Computed values

| Formula | Method | Result |
|---|---|---|
| O/Re(0001) at +3% strain | RPA (VASP, free layers: 2, layers: 4) | O adsorption energy at 1/4 ML coverage -3.85 eV |
| F2(H3SiO)Si-SiF3 fragmentation with release of SiF2 | MP2 (Psi4, basis: cc-pwCVTZ) | E_rxn 1.225 eV |
| a Σ13(510) grain boundary in Cu, second form, with O in hole 2 | PET-MAD (a learned potential) | E_seg per defect -0.99 eV; grain boundary energy 0.55 J m-2; grain boundary excess volume 0.541 angstrom |
| P-on-Ge substitution with 5 Ti and 2 Ge neighbours in the film of the a-Ti0.50Ge0.50-on-Ge contact (site 3, sample 1) | r2SCAN (VASP, unrelaxed, k points: 4) | energy of segregation from the bulk -1.01 eV; electron SBH shift -0.027 eV |
| P at film void site 1 (neighbors Ti ×1, Ge ×2, Si ×4) in a-Ti0.50(Si,Ge)0.50/Si0.5Ge0.5 contact stack sample #14 | r2SCAN (VASP, relaxed) | energy of segregation from the bulk 1.02 eV; electron SBH shift 0.019 eV; ΔV (doped − undoped) 11.6 Å^3 |
| chemisorbed oxygen on Rh/Ir(111) capped with one monolayer of Ir (+5% strain) | the mean of r2SCAN and BEEF-vdW | O adsorption energy at 1/4 ML coverage -2.28 eV; differential O chemisorption energy (1/4 → 1/2 ML) -1.46 eV; energy of surface–subsurface layer interchange in the presence of chemisorbed O -0.18 eV atom⁻¹ |
| As-for-Si substitution in layer 1 of a-Co0.50Si0.50/Si interface sample 2 (site 3, NN: 4 Co + 2 Si) | HSE06 + spin-orbit coupling | energy of segregation from the bulk -0.68 eV; electron SBH shift -0.230 eV |
| sulfur dopant replacing silicon at site 8 of atomic plane 5 (coordinated by 4 Si) at the interface between silicon and amorphous Ti0.50Si0.50, wide sample 1 | DFT-r2SCAN | ΔV (doped − undoped) -0.411 Å^3; energy retained once the dopant has been removed 0.00060 eV; magnitude of the irreversible volume change left after dopant removal 0.21 Å^3 |
| (HO)3Si–OSiH3 + HF | CCSD(T) at the basis limit | barrier height 0.758 eV; E_rxn -0.162 eV |
| Σ11(113) grain boundary in rhodium with phosphorus replacing the host atom at the most spacious site | LDA (VASP, on a learned potential's structure, mesh ang: 32) | E_seg per defect -0.81 eV |
| oxygen chemisorbed on a one-atom-thick rhenium overlayer on the (110) face of tungsten at -3 percent strain | the mean of r2SCAN and BEEF-vdW | O adsorption energy at 1/4 ML coverage -3.25 eV; differential O chemisorption energy (1/4 → 1/2 ML) -3.09 eV; differential O chemisorption energy (1/2 → 1 ML) -2.47 eV; Φ(1/4 ML) − Φ(clean) 0.15 eV; O–surface stretching frequency at 1/4 ML 526 cm⁻¹; energy of surface–subsurface layer interchange in the presence of chemisorbed O -0.11 eV atom⁻¹ |
| Σ5(310) grain boundary in Mo with C at interstitial site 1 (2-fold supercell) | r2SCAN (CP2K, on a learned potential's structure, f shell: True, mesh ang: 28, transmission mesh ang: 130) | specific resistance AR 0.971 fΩ m² |
| In_Ge substitutional defect with 1 Ti, 2 Ge and 1 Si nearest neighbors at site 3 in plane 1 of Si0.5Ge0.5/a-Ti0.33(Si,Ge)0.67 interface sample 2 | DFT-r2SCAN | ΔV (doped − undoped) 1.93 Å^3; energy retained once the dopant has been removed -0.00022 eV; magnitude of the irreversible volume change left after dopant removal 0.040 Å^3 |
| single Bi hop via Si⁰-Si²⁺-O (Si(110)/SiO2 interface, model A, entry #66, r(Si-Si) = 2.34 Å, θ(Si-O-Si) = 151°) | DFT-HSE06 | migration energy barrier 0.89 eV |
| Li hopping along O-Si⁴⁺-O at a Si(001)/SiO2 interface, model B (around 21: Si-O-Si 150° and 141°) at -1.5% strain with charge +1 | HSE06 (VASP, on relaxed structures, arrangements: 3, cutoff ev: 600, force limit: 0.03) | reaction energy ΔE for the diffusion step -0.620 eV |
| Σ = 19 (331) grain boundary in Rh with N inserted into cavity 1 | PET-MAD (a learned potential) | E_seg per defect -0.72 eV; grain boundary energy 0.48 J m-2; grain boundary excess volume 0.575 angstrom |
| single B hop via Si⁰-Si²⁺-O (Si(001)/SiO2 interface, model A, entry #28, r(Si-Si) = 2.35 Å, θ(Si-O-Si) = 141°) | HSE06 (CP2K, on relaxed structures) | reaction energy ΔE for the diffusion step 0.120 eV |
| atomic oxygen on the Pd(111) surface following a 3 L O2 exposure at 350 K | kinetic Monte Carlo on PET-MAD (a learned potential) | surface coverage of O atoms 0.49 ML |
| Sb for Si in plane 4 (site 1, with 4 Si as neighbours) at a contact of amorphous Ti0.50Si0.50 on Si, sample 14 | r2SCAN (VASP, unrelaxed) | energy of segregation from the bulk -0.27 eV; electron SBH shift -0.552 eV |
| Si hopping at the (110) Si/SiO2 boundary (model G, strain ε = -3.0%, path Si¹⁺→O→Si³⁺, across 28: θ(Si-O-Si) = 150°) | r2SCAN (VASP, on a learned potential's structure, mesh: 2) | migration energy barrier 2.25 eV |
| oxygen adlayer formed by 300 langmuirs of O2 at 600 K on Rh(111) strained by -2% | the mean of r2SCAN and BEEF-vdW | adsorption energy of the last-adsorbed oxygen atoms -1.26 eV; mean ΔE_ads per adsorbed O atom -1.65 eV |
| As-doped a-Ti0.50(Si,Ge)0.50/Si0.5Ge0.5 contact (wide-cell sample 6, dopant on Ge site 6 in plane 4, with 2 Ge and 2 Si neighbors) | HSE06 (our DFT code, unrelaxed) | energy of segregation from the bulk -0.73 eV; electron SBH shift -0.534 eV |
| Ga_Si at the a-Ti0.50(Si,Ge)0.50/Si0.5Ge0.5 interface (wide sample 6, layer 2, site 3, nearest neighbors: 2 Ge, 2 Si) | a tunnelling model on r2SCAN (our DFT code, unrelaxed) | log10 of the specific contact resistivity in Ω·cm² -9.27 |
| Σ9(114) boundary in molybdenum with sulfur substituting for the host atom at the large-volume site | PET-MAD (a learned potential) | E_seg per defect -1.37 eV; grain boundary energy 0.8 J m-2; grain boundary excess volume 1.26 angstrom |